Computed values

Compound, System, Functional, Isotropic on-site force constant of Er [eV/Å²]
zinc-blende indium monophosphide, "Er substitutional on In, neutral charge state", HSE06, 10.4